Computed values

Task: estimate the r2SCAN+rVV10 result for the reaction Ru(acac)2(CO)2 → Ru(acac)(CO)2* + acac* (Ru(acac)2(CO)2 = bis(acetylacetonato)dicarbonylruthenium) on clean (110) facet of Mo (1.54 nm² cell) (remark: not checked against measurements; a structure isn't fully relaxed).
Answer: reaction energy (from the separated reactants to the adsorbed products) -6.39 eV

Task: estimate the optB88-vdW//r2SCAN+rVV10 result for the reaction Cl* + Hf(NEtMe)4 → NEtMe* + HfCl(NEtMe)3 (Hf(NEtMe)4 = tetrakis(ethylmethylamido)hafnium) on Si(100)-(2×1) with Cl-Si-Si-Cl surface dimers (one Cl per dimer atom) (1.18 nm² cell) (remark: not checked against measurements; the gaseous product is hardly bound there).
Answer: reaction energy (from the separated reactants to the adsorbed products) 0.00 eV

Q: What does optB88-vdW//r2SCAN+rVV10 give for the reaction [C2H5O]* + Hf(MeCp)2Me(OMe) → Me* + [C2H5O]Hf(MeCp)2(OMe) (Hf(MeCp)2Me(OMe) = methoxo(methyl)bis(methylcyclopentadienyl)hafnium) at a full inhibitor layer of ethanol (bound by EtOH + OH* → C2H5O* + H2O; 5.9 per nm²) on amorphous HfO2 with 6.7 OH/nm² (1.19 nm² cell) (remark: not checked against measurements; one patch of a glass that a learned potential made)?
A: The reaction energy (from the separated reactants to the adsorbed products) is -0.21 eV and the reaction energy (from the separated reactants to the separated products) is 0.64 eV.

Task: estimate the r2SCAN+rVV10 result for the reaction Ru(acac)3 → C15H20O6Ru* + H* (by C-H scission; Ru(acac)3 = tris(acetylacetonato)ruthenium) on bare C54-TiSi2(001) (1.57 nm² cell) (remark: not checked against measurements; other bonds change too; the slab has a lower form).
Answer: reaction energy (from the separated reactants to the adsorbed products) -5.61 eV

Task: estimate the rev-vdW-DF2//r2SCAN+rVV10 result for the reaction RuCpEt(CO)2 → Ru(C5H5)Et(CO)* + CO* (RuCpEt(CO)2 = dicarbonyl(cyclopentadienyl)(ethyl)ruthenium) on clean TiN(100) (1.16 nm² cell) (remark: not checked against measurements).
Answer: reaction energy (from the separated reactants to the adsorbed products, with the surface annealed) -0.76 eV

Q: What does HSE06-D3(BJ)//r2SCAN+rVV10 give for the reaction MoH2(C5H5)* + H2 → MoH3* + CpH on amorphous Al2O3 with 7.2 OH per nm², carrying the product of O-H* + MoCp2H2 → O-MoH2(C5H5)* + CpH (1.11 nm² cell) (remark: not checked against measurements; one patch of a glass that a learned potential made; the slab has a lower form)?
A: The reaction energy (from the separated reactants to the adsorbed products) is 0.53 eV, the reaction energy (from the separated reactants to the separated products) is 2.98 eV, the reaction energy (from the separated reactants to the separated products, with the surface annealed) is 2.58 eV and the desorption energy of the gaseous product is 2.45 eV.

Q: What does ωB97M-V//r2SCAN+rVV10 give for the reaction O-[C3H9Si]* + Mn(iPr-amd)2 → O-Mn(iPr-amd)* + [C3H9Si]iPr-amd (Mn(iPr-amd)2 = bis(N,N'-diisopropylacetamidinato)manganese) at a full inhibitor layer of (dimethylamino)trimethylsilane (bound by SiMe3(NMe2) + H* → SiC3H9* + C2H7N; 2.8 per nm²) on amorphous SiO2 with 4.1 OH/nm² (1.45 nm² cell) (remark: not checked against measurements; one patch of a glass that a learned potential made; the slab has a lower form)?
A: The reaction energy (from the separated reactants to the adsorbed products) is 0.67 eV and the reaction energy (from the separated reactants to the separated products) is 0.56 eV.

Q: What does r2SCAN+rVV10 give for the reaction Ru(PhEt)(Et-chd) → C16H21Ru* + H* (by C-H scission; Ru(PhEt)(Et-chd) = (1-ethyl-1,4-cyclohexadiene)(ethylbenzene)ruthenium) on clean (111) facet of Cu (1.48 nm² cell) (remark: not checked against measurements)?
A: The reaction energy (from the separated reactants to the adsorbed products) is -0.73 eV.

Task: estimate the optB88-vdW//r2SCAN+rVV10 result for the reaction AlMe2(OiPr) → C5H12AlO* + H* (by C-H scission; AlMe2(OiPr) = isopropoxodimethylaluminium) on amorphous-like RuO2 layer on Ru(0001) with 3.8 surface OH per nm² (modelling Ru's native oxide) (1.57 nm² cell) (remark: not checked against measurements; a structure isn't fully relaxed; its electronic state is in doubt; one patch of a glass that a learned potential made; other bonds change too; the reference surface relaxed to a lower form).
Answer: reaction energy (from the separated reactants to the adsorbed products) -2.38 eV

Q: What does optB88-vdW//r2SCAN+rVV10 give for the reaction O-[C6H11]* + Hf(NMe2)4 → O-Hf(NMe2)3* + [C6H11]NMe2 (Hf(NMe2)4 = tetrakis(dimethylamido)hafnium) at a full inhibitor layer of 3-hexyne (bound by hexyne + H* → C6H11*; 2.7 per nm²) on amorphous WO3 with 4.1 OH/nm² (model of the native oxide on W) (1.46 nm² cell) (remark: not checked against measurements; a surface atom is drawn up, over an unknown barrier; one patch of a glass that a learned potential made)?
A: The reaction energy (from the separated reactants to the adsorbed products) is -0.05 eV and the reaction energy (from the separated reactants to the separated products) is -0.60 eV.

Q: What does r2SCAN+rVV10 give for the reaction [Cl]* + Hf(NMe2)4 → NMe2* + [Cl]Hf(NMe2)3 (Hf(NMe2)4 = tetrakis(dimethylamido)hafnium) at a full inhibitor layer of dichlorodimethylsilane (bound by SiMe2Cl2 → SiC2H6* + 2 Cl*; 2.0 per nm²) on clean (110) facet of W (1.48 nm² cell) (remark: not checked against measurements)?
A: The reaction energy (from the separated reactants to the adsorbed products) is -0.72 eV and the reaction energy (from the separated reactants to the separated products) is -0.23 eV.

Q: What does r2SCAN+rVV10 give for the reaction MoCl5 → MoCl4* + Cl* on Ge(100)-(2×1) with H-Ge-Ge-H surface dimers (one H per dimer atom) (1.28 nm² cell) (remark: not checked against measurements)?
A: The reaction energy (from the separated reactants to the adsorbed products, with the surface annealed) is -0.92 eV.

Task: estimate the HSE06-D3(BJ)//r2SCAN+rVV10 result for the reaction Si-H* + GeCl4 → Si-Cl* + GeHCl3 on hydrogen-passivated Si0.5Ge0.5(100)-(2×1) surface with a single H on every dimer atom (1.22 nm² cell) (remark: not checked against measurements; one random arrangement of the alloy).
Answer: reaction energy (from the separated reactants to the adsorbed products) -0.86 eV, reaction energy (from the separated reactants to the separated products) -0.46 eV and desorption energy of the gaseous product 0.40 eV

Q: What does ωB97M-V//r2SCAN+rVV10 give for the reaction MoOCl3* + H2 → MoHOCl2* + HCl on amorphous Ta2O5 at 4.7 OH per nm² with surface O-MoOCl3* formed via O-H* + MoOCl4 → O-MoOCl3* + HCl (1.27 nm² cell) (remark: not checked against measurements; one patch of a glass that a learned potential made; the precursor's own reaction is doubtful; the slab has a lower form)?
A: The reaction energy (from the separated reactants to the adsorbed products) is 0.44 eV, the reaction energy (from the separated reactants to the separated products) is 0.73 eV and the desorption energy of the gaseous product is 0.30 eV.

Task: estimate the HSE06-D3(BJ)//r2SCAN+rVV10 result for the reaction O-[C6H11]* + MoCl5 → O-MoCl4* + [C6H11]Cl* at a full inhibitor layer of 3-hexyne (bound by hexyne + H* → C6H11*; 2.8 per nm²) on Co native oxide surface model: wurtzite CoO(0001), 5.7 OH/nm², all bridging (1.40 nm² cell) (remark: not checked against measurements; a product has no bond to the surface, and might desorb; a surface atom is drawn up, over an unknown barrier; other bonds change too).
Answer: reaction energy (from the separated reactants to the adsorbed products) -1.62 eV

Q: What does optB88-vdW//r2SCAN+rVV10 give for the reaction C6H18NSi2* + H2 → SiMe3(NHSiMe3) + H* at a full inhibitor layer of hexamethyldisilazane (bound by SiMe3(NHSiMe3) → Si2C6H18N* + ½ H2; 1.9 per nm²) on clean (0001) facet of Ru (1.57 nm² cell) (remark: r2SCAN+rVV10 missed its lab check on layers' densities and losses)?
A: The reaction energy (from the separated reactants to the adsorbed products) is -0.57 eV, the reaction energy (from the separated reactants to the separated products) is 0.70 eV and the desorption energy of the gaseous product is 1.27 eV.

Task: estimate the optB88-vdW//r2SCAN+rVV10 result for the reaction O-H* + MoO2Cl2 → O-MoO2Cl* + HCl at a full inhibitor layer of ethanol (bound by EtOH + OH* → C2H5O* + H2O; 3.4 per nm²) on model native oxide of Mo: a-MoO3, 4.1 OH nm⁻² (1.46 nm² cell) (remark: not checked against measurements; one patch of a glass that a learned potential made).
Answer: reaction energy (from the separated reactants to the adsorbed products) -0.10 eV